formula; symmetry; method; result
Rb2W3Mo3Te6; P-6; r²SCAN+rVV10; "density 7.61 g/cm³; energy above competing phases -2 meV/atom; cohesive energy 4.77 eV/atom"
CrTiN2; Pmm2; DFT-PBE; "density 6.01 g/cm³; cohesive energy 6.01 eV/atom; states at Fermi level 0.16 per eV per atom"